First-principles data

Within TPSS, wadsleyite (magnesium orthosilicate) (space group Imma) (remark: doubtful: it includes the strain energy of another functional's geometry) is found to have an E_form of -2.88 eV per atom. Experimentally, Mg2SiO4 (Imma) has a formation enthalpy of -2142 kJ/mol, or -3.1715 eV/atom (β, 298 K).
tetragonal Pt₂ScSrZn (space group I-4m2) was studied in optB86b-vdW (remark: doubtful: it includes the strain energy of another functional's geometry), where its E_form equals -0.89 eV per atom.
Within LDA, orthorhombic As₂Au₄PdSn (space group Immm) (remark: doubtful: it includes the strain energy of another functional's geometry) is found to have an E_form of -0.02 eV per atom.
cubic CoCs₃H₆ (space group Fm-3m) was studied in PBEsol, where its E_form equals -0.27 eV per atom.
Within LDA, tetragonal Cl₄Cs₂Mg (space group I4/mmm) is found to have an E_form of -2.37 eV per atom.
cubic Pd₁₃Te₃ (space group Fd-3m) was studied in PBEsol, where its E_form equals -0.23 eV per atom.
Within MS-B86bl, tetragonal AuPd₄Zn₅ (space group P4/mmm) (remark: doubtful: it includes the strain energy of another functional's geometry) is found to have an E_form of -0.50 eV per atom.
A 2D form of MoReS₆Se₂W₂ was studied in BLYP (remark: doubtful: it includes the strain energy of another functional's geometry), where its E_form equals -0.57 eV per atom.
Within HSE06, monoclinic Al₃As₂GaNP (space group Cm) is found to have an E_form of -0.63 eV per atom.
Within HSE06, Co2NiRu5Ge2Si6 (space group P1) (remark: doubtful: it includes the strain energy of another functional's geometry) is found to have an E_form of -0.56 eV per atom.
Within LDA, monoclinic CdHgMgO₃ (space group Cc) (remark: doubtful: it includes the strain energy of another functional's geometry) is found to have an E_form of -1.50 eV per atom.
Within r2SCAN+rVV10, hexagonal FePt₆V₂ (space group P-62m) (remark: not the ground state; doubtful: it includes the strain energy of another functional's geometry) is found to have an E_form of -0.43 eV per atom.